YMo2Si2C (P4/mmm), Ge substituting for Si, 1 in 16 by hybrid DFT (HSE06) => ΔE_sub 0.28 eV
ScSb3Se4Te2, sheet by hybrid DFT (HSE06) (remark: doubtful) => valence band maximum below the vacuum level 5.98 eV